Formula & Space group & System & Functional & Remark & Result & lab value \\
\hline
Be3ZnO4 & Amm2 & (010) surface, 17.0 Å film & HSE06@PBE & - & computed energy gap 4.18 eV & - \\
alpha-quartz SiO2 & P3221 & (0001) surface, 16.4 Å film & HSE06@PBE & - & computed energy gap 5.73 eV & bulk SiO2 (quartz, P3121): band gap 9.0 eV (approximate) \\
orthorhombic ZnMgGeO4 & #74 & - & DFT (PBEsol) & - & mass per unit volume 5.071 g/cm³; mean distance to the closest neighbouring atom 1.937 Å; lattice parameter a 5.876 Å; cell parameter along the b axis 5.894 Å; unit-cell parameter c 8.560 Å; average bond length from Mg to its 4 closest atoms 1.988 Å & - \\
tetragonal ordered Cd0.5Zn0.5Te & #115 & neutral tellurium vacancy (VTe), 32-site supercell, all Δμ = 0 relative to the elemental phases & DFT (PBE) & doubtful: it includes the strain energy of another functional's geometry & defect formation enthalpy ΔHf 1.86 eV & - \\
Cs2AgBiBr6 & P4/mmm & - & PET-OMAD-S (machine-learned potential) & - & enthalpy of formation -1.19 eV per atom & - \\
TiRuIr2O8 & Cmm2 & neutral Ti-on-Ir antisite (site 2 of 2), 24-atom cell & DFT (PBE) & - & average displacement of first-nearest-neighbor atoms away from the defect site -0.019 Å; maximum host-atom displacement Δr_max 0.061 Å & - \\
orthorhombic ordered Ge0.25Sn0.25Si0.5O2 & #71 & - & r2SCAN meta-GGA & - & computed energy gap 2.84 eV & - \\
tetragonal ZrCo2Si2 & #139 & (100)-oriented surface, 3.7 Å thick & DFT (PBEsol) & - & E_vac − EF 4.68 eV & - \\